compound, symmetry, functional, result
CoGeO6Tl2, "R3, rhombohedral", HSE06, highest Co on-site moment magnitude within atom-centered spheres 2.62 μ_B
Br9C2Ce5, "Pnma, orthorhombic", HSE06, highest Ce on-site moment magnitude within atom-centered spheres 0.96 μ_B
Ta4MoOSe9, R3m, HSE06, highest Ta on-site moment magnitude within atom-centered spheres 0.37 μ_B
F6FeSn2, "P21/c, monoclinic", HSE06, highest Fe on-site moment magnitude within atom-centered spheres 3.48 μ_B